Simulation summary

According to ωB97M-V/SMD//B3LYP-D4, the cleavage of the Si–Ge bond by aqueous OH⁻ in the SiH₂F-GeH₃ cluster model of SiGe (3 further explicit waters, etchant at 1 mol/L, associative path) (remark: this method missed its lab check; rough, as its top isn't a saddle; ωB97M-V's barriers for Ge and SiGe are far above those from measured etch rates) has a gas-phase electronic energy term in the Gibbs free energy barrier ΔG‡ at 25 °C of -38.5 kJ mol⁻¹, a continuum solvation contribution to the Gibbs energy of activation at 25 °C of 14.8 kJ mol⁻¹, a ΔZPVE term in ΔG‡ (25 °C) of 5.3 kJ mol⁻¹ and a thermal enthalpy component of the free energy barrier at 25 °C of 1.2 kJ mol⁻¹.
According to ωB97M-V/SMD//B3LYP-D4, the aqueous cleavage of the Si-O bond of Si(OH)3-OSi(OH)2F (a cluster model of SiO2) by acid hydrolysis with H3O⁺ (3 further explicit waters, etchant at 1 mol/L, associative path) (remark: this method missed its lab check; a structure keeps a stray imaginary mode; probably too high, as the hydronium must stay beside the bond) has a gas-phase electronic energy term in the Gibbs free energy barrier ΔG‡ at 25 °C of 28.0 kJ mol⁻¹, a continuum solvation contribution to the Gibbs energy of activation at 25 °C of -9.1 kJ mol⁻¹, a ΔZPVE term in ΔG‡ (25 °C) of 7.5 kJ mol⁻¹, a thermal enthalpy component of the free energy barrier at 25 °C of -6.6 kJ mol⁻¹ and a −TΔS contribution to ΔG‡ at 25 °C of 69.0 kJ mol⁻¹.
At the ωB97M-V/SMD//B3LYP-D4 level, Si–N bond scission by N(CH₃)₄⁺/OH⁻ in water for the SiH(OH)₂-NHSiH₃ cluster model of silicon nitride (3 further explicit waters, etchant at 1 mol/L, its parts already together, associative path) (remark: this method missed its lab check; ωB97M-V's Si-N barriers are far below those from measured etch rates) shows a gas-phase electronic energy term in the Gibbs free energy barrier ΔG‡ at 25 °C of 53.9 kJ mol⁻¹, a continuum solvation contribution to the Gibbs energy of activation at 25 °C of -5.0 kJ mol⁻¹, a ΔZPVE term in ΔG‡ (25 °C) of 0.5 kJ mol⁻¹, a thermal enthalpy component of the free energy barrier at 25 °C of -8.5 kJ mol⁻¹ and a −TΔS contribution to ΔG‡ at 25 °C of 20.4 kJ mol⁻¹.
At the ωB97M-V/SMD//B3LYP-D4 level, the aqueous cleavage of the Si-N bond of Si(NH2)2(OH)-N(SiH3)2 (a cluster model of silicon nitride) by water (helped by NH3) (3 further explicit waters, etchant at 1 mol/L, associative path) (remark: this method missed its lab check; probably overstates the barrier, as another protonated group would leave first; ωB97M-V's Si-N barriers are far below those from measured etch rates) shows a gas-phase electronic energy term in the Gibbs free energy barrier ΔG‡ at 25 °C of 29.3 kJ mol⁻¹, a continuum solvation contribution to the Gibbs energy of activation at 25 °C of 60.5 kJ mol⁻¹, a ΔZPVE term in ΔG‡ (25 °C) of -10.3 kJ mol⁻¹, a thermal enthalpy component of the free energy barrier at 25 °C of -5.0 kJ mol⁻¹ and a −TΔS contribution to ΔG‡ at 25 °C of 12.5 kJ mol⁻¹.
At the ωB97M-V/SMD//B3LYP-D4 level, water-induced Ge–Si bond scission in aqueous Ge(SiH₃)(OH)₂-SiH₃ (a molecular model of SiGe) (no further explicit waters, etchant at 1 mol/L, direct path with no adduct) (remark: this method missed its lab check; ωB97M-V's barriers for Ge and SiGe are far above those from measured etch rates) shows a gas-phase electronic energy term in the Gibbs free energy barrier ΔG‡ at 25 °C of 160.0 kJ mol⁻¹, a continuum solvation contribution to the Gibbs energy of activation at 25 °C of -9.1 kJ mol⁻¹, a ΔZPVE term in ΔG‡ (25 °C) of 4.0 kJ mol⁻¹, a thermal enthalpy component of the free energy barrier at 25 °C of -2.8 kJ mol⁻¹ and a −TΔS contribution to ΔG‡ at 25 °C of 28.2 kJ mol⁻¹.
At the ωB97M-V/SMD//B3LYP-D4 level, the aqueous cleavage of the Ge-O bond of Ge(OH)3-OSiH3 (a cluster model of SiGe's oxide) by OH⁻ (2 further explicit waters, etchant at 1 mol/L, associative path) (remark: this method missed its lab check) shows a gas-phase electronic energy term in the Gibbs free energy barrier ΔG‡ at 25 °C of 2.2 kJ mol⁻¹, a continuum solvation contribution to the Gibbs energy of activation at 25 °C of 24.3 kJ mol⁻¹, a ΔZPVE term in ΔG‡ (25 °C) of -1.8 kJ mol⁻¹, a thermal enthalpy component of the free energy barrier at 25 °C of -5.8 kJ mol⁻¹ and a −TΔS contribution to ΔG‡ at 25 °C of 14.3 kJ mol⁻¹.